Relaxed structures from a DFT study of these cases:
- bulk tetragonal (P4mm) KNbO3; stress-free
- bulk CsCl-type RhAl; stress-free
- a shorted capacitor of tetragonal (P4mm) KNbO3 (001) between Rh-ended RhAl(001) electrodes; 16 cation planes thick, ending in NbO2 below and KO above, CsCl-type RhAl strained to fit the film, abrupt single-domain model

They can include metastable forms, forms that only their symmetry keeps from distorting, and reference structures, such as a clean host or a free molecule. Many lattices were held, and may come from another functional. Learned potentials proposed many of the starting structures, and made any amorphous part.

A periodic stack of film and electrode (6 Al, 8 K, 8 Nb, 24 O and 8 Rh atoms), relaxed in r2SCAN+rVV10 with its third lattice vector free:
54
Lattice="3.9696 0 0 0 3.9696 0 0 1.9848 43.932" pbc="T T T"
O 0 1.985 1.883
O 1.985 3.97 1.883
Nb 1.985 1.985 2.034
O 1.985 1.985 3.9
K 0 3.97 4.003
O 0 1.985 5.943
O 1.985 3.97 5.944
Nb 1.985 1.985 6.095
O 1.985 1.985 7.961
K 0 3.97 8.059
O 0 1.985 10.004
O 1.985 3.97 10.004
Nb 1.985 1.985 10.156
O 1.985 1.985 12.021
K 0 3.97 12.119
O 0 1.985 14.062
O 1.985 3.97 14.062
Nb 1.985 1.985 14.213
O 1.985 1.985 16.079
K 0 3.97 16.176
O 0 1.985 18.118
O 1.985 3.97 18.118
Nb 1.985 1.985 18.268
O 1.985 1.985 20.134
K 0 3.97 20.23
O 0 1.985 22.173
O 1.985 3.97 22.173
Nb 1.985 1.985 22.322
O 1.985 1.985 24.188
K 0 3.97 24.267
O 0 1.985 26.22
O 1.985 3.97 26.221
Nb 1.985 1.985 26.384
K 0 3.97 28.057
O 1.985 1.985 28.257
Rh 1.985 1.985 30.463
Rh 0 3.97 30.662
Al 0 1.985 31.993
Al 1.985 3.97 31.992
Rh 1.985 1.985 33.574
Rh 0 3.97 33.61
Al 0 1.985 35.134
Al 1.985 3.97 35.131
Rh 1.985 1.985 36.676
Rh 0 3.97 36.686
Al 0 1.985 38.286
Al 1.985 3.97 38.252
Rh 1.985 1.985 39.705
Rh 0 3.97 39.709
O 1.985 1.985 41.818
O 0 3.97 41.823
Nb 1.985 3.97 41.896
O 1.985 3.97 43.777
K 0 1.985 43.898

A periodic stack of film and electrode (6 Al, 8 K, 8 Nb, 24 O and 8 Rh atoms), relaxed in r2SCAN+rVV10 with its third lattice vector free:
54
Lattice="3.9696 0 0 0 3.9696 0 0 1.9848 43.9176" pbc="T T T"
K 0 3.97 0.137
Nb 1.985 1.985 1.815
O 0 1.985 1.98
O 1.985 3.97 1.978
K 0 3.97 3.936
O 1.985 1.985 4.013
Nb 1.985 1.985 5.88
O 0 1.985 6.03
O 1.985 3.97 6.029
K 0 3.97 7.975
O 1.985 1.985 8.068
Nb 1.985 1.985 9.935
O 0 1.985 10.084
O 1.985 3.97 10.084
K 0 3.97 12.027
O 1.985 1.985 12.121
Nb 1.985 1.985 13.987
O 0 1.985 14.137
O 1.985 3.97 14.137
K 0 3.97 16.079
O 1.985 1.985 16.174
Nb 1.985 1.985 18.04
O 0 1.985 18.19
O 1.985 3.97 18.19
K 0 3.97 20.132
O 1.985 1.985 20.228
Nb 1.985 1.985 22.094
O 0 1.985 22.244
O 1.985 3.97 22.244
K 0 3.97 24.182
O 1.985 1.985 24.282
Nb 1.985 1.985 26.148
O 0 1.985 26.297
O 1.985 3.97 26.296
K 0 3.97 28.211
O 1.985 1.985 28.329
Nb 1.985 1.985 30.209
O 0 1.985 30.277
O 1.985 3.97 30.282
Rh 0 1.985 32.39
Rh 1.985 3.97 32.394
Al 1.985 1.985 33.847
Al 0 3.97 33.813
Rh 0 1.985 35.412
Rh 1.985 3.97 35.422
Al 1.985 1.985 36.969
Al 0 3.97 36.965
Rh 0 1.985 38.487
Rh 1.985 3.97 38.529
Al 1.985 1.985 40.109
Al 0 3.97 40.109
Rh 0 1.985 41.442
Rh 1.985 3.97 41.644
O 1.985 3.97 43.859
